Simulation summary

We ran r2SCAN+SOC on SrAgAl$_{2}$Si (010) in #44 (10.9 Å film) and found that its E$_{vac}$ − E$_{F}$ is 3.6 eV.